| crystal | symmetry | method | remark | mixing energy relative to Cs$_{3}$InF$_{4}$ and K$_{3}$InF$_{4}$ in the R3m structure [meV atom⁻¹] |
|---|---|---|---|---|
| Cs$_{2}$KInF$_{4}$ | Cm | DFT (LDA) | doubtful: it includes the strain energy of another functional's geometry | 28.27 |